crystal & case & theory & remark & result \\
\hline
β-Si$_3$N$_4$(0001) slab with 6.0 NH$_2$ and 6.0 NH surface sites per nm² & reaction N-SiH2Me* + NH3 → N-SiHMe(NH2)* + H2 (co-reactant's ligand exchange; following N-H* + SiH3Me → N-SiH2Me* + H2; the grafted Si is bonded to one NH of the surface), in-plane supercell area of 1.50 nm² & r²SCAN+rVV10 & this method missed its lab check on barriers & activation energy from the adsorbed state 1.57 eV; transition-state energy relative to the separated reactants 1.25 eV; reverse activation energy relative to the adsorbed products 1.78 eV; overall energy barrier including desorption (largest rise from any state to a subsequent one) 1.57 eV \\
SiO$_2$(101) surface (α-cristobalite) bearing 4.9 OH/nm² as single silanols & reaction O-Ni(acac)* + H2 → O-NiH* + Hacac (co-reactant's ligand exchange; following O-H* + Ni(acac)2 → O-Ni(acac)* + Hacac; the grafted Ni is bonded to one O and one OH of the surface), A = 1.63 nm² per surface cell & rev-vdW-DF2//r²SCAN+rVV10 & r2SCAN+rVV10 missed its lab check on barriers & activation energy from the adsorbed state 1.32 eV; transition-state energy relative to the separated reactants 1.28 eV; reverse activation energy from the adsorbed products 0.23 eV; overall energy barrier including desorption (largest rise from any state to a later one) 1.91 eV \\